First-principles data

Q: What does optB88-vdW//r²SCAN+rVV10 give for the reaction O-H* + MoOF4 → O-MoOF3* + HF at a full inhibitor layer of acetic acid (bound by AcOH + OH* → C2H3O2* + H2O; 3.4 per nm²), less one molecule per cell, on amorphous SiO2 with 4.1 OH per nm² (1.45 nm² cell) (remark: not checked against measurements; one patch of a glass that a learned potential made; the slab has a lower form)?
A: The ETS relative to the separated reactants is 0.02 eV, the transition-state energy relative to the adsorbed state is 1.03 eV, the ETS(inhibited) − ETS(uninhibited), each at its best site is 0.56 eV, the reaction energy to the adsorbed products, relative to the separated reactants is -0.77 eV and the energy of the separated products relative to the separated reactants is -0.10 eV.